Simulation summary

Compound & Functional & Remark & Result \\
\hline
BaBiO3(111) on a RbErS2(10-14) substrate & r2SCAN+rVV10 & - & W_sep 1.03 J/m2; shortest interfacial contact distance 1.68 angstrom; interfacial dipole energy 0.00749 eV \\
Dy(0001) on an AlF3(0001) substrate & r2SCAN+rVV10 & - & shortest interfacial contact distance 2.23 angstrom; interfacial dipole energy -2.85 eV \\
film of CuZn(110) on NbC(001) (rock salt type) & r2SCAN+rVV10 & - & W_sep 1.92 J/m2; work of adhesion Wad (at most 2γ_metal) 1.92 J/m2; wetting angle 79.2 °; interlayer distance at the interface 2.26 angstrom \\
Ba3GeO(010) on a Si(100) substrate & r2SCAN+rVV10 & - & W_sep 2.06 J/m2; shortest interfacial contact distance 1.66 angstrom; interfacial dipole energy -2.86 eV \\
CdF2(110) covered by Cu2GeSe3(010) & r2SCAN+rVV10 with HSE06 band edges & - & VBO (Cu2GeSe3 − CdF2) 4.55 eV; CBO (Cu2GeSe3 − CdF2) -0.196 eV \\
CuGaSe2(101) covered by Cu2HgSiSe4(010) & r2SCAN+rVV10 with HSE06 band edges & - & VBO (Cu2HgSiSe4 − CuGaSe2) -0.396 eV; CBO (Cu2HgSiSe4 − CuGaSe2) -0.720 eV \\
CdP2(100) contacted by Ca(110) & r2SCAN+rVV10 with HSE06 band edges & this method failed a lab check: a barrier's change between two metals on one substrate & φBn 0.482 eV; φBp 1.64 eV \\
SrN2O6(100) on a Cs2S(100) substrate & r2SCAN+rVV10 & - & W_sep 0.242 J/m2; shortest interfacial contact distance 3.15 angstrom; interfacial dipole energy 2.67 eV \\
HoTl(110) on a cubic NbN(100) substrate & r2SCAN+rVV10 & - & W_sep 2.09 J/m2; shortest interfacial contact distance 2.33 angstrom; ΔΦ (HoTl relative to NbN) 0.798 eV \\
Co/amorphous ZrO2 stack & DFT (r2SCAN) & a learned potential made the glass & electrode work function (WF) after interface cleavage 4.38 eV; work of adhesion Wad for rigid separation 1.96 J/m2 \\
cubic ZrO2(111) covered by AgScO2(11-20), coincidence cell 2 & r2SCAN+rVV10 with HSE06 band edges & - & VBO (AgScO2 − ZrO2) 1.50 eV; CBO (AgScO2 − ZrO2) 0.0245 eV \\
CuInSe2(110) on a cubic CuI(110) substrate & r2SCAN+rVV10 & - & W_sep 0.734 J/m2; shortest interfacial contact distance 2.34 angstrom; interfacial dipole energy 0.193 eV \\
CdCl2/PdSe2 heterobilayer & r2SCAN+rVV10 with HSE06 band edges & this method failed a lab check: barrier for holes & VBO (PdSe2 − CdCl2) 2.97 eV \\
ZrN(100) on a LiI(100) substrate & r2SCAN+rVV10 & this method failed a lab check: work of separation & W_sep 0.490 J/m2 \\
P63mc GaN(11-20) on P4/nmm WO3(001) & r2SCAN+rVV10 with HSE06 band edges & - & VBO (GaN − WO3) 1.67 eV; CBO (GaN − WO3) 3.20 eV \\
I4/m Ti5Te4(110) on F-43m BeTe(110) & r2SCAN+rVV10 & this method failed a lab check: work of separation & W_sep 0.226 J/m2 \\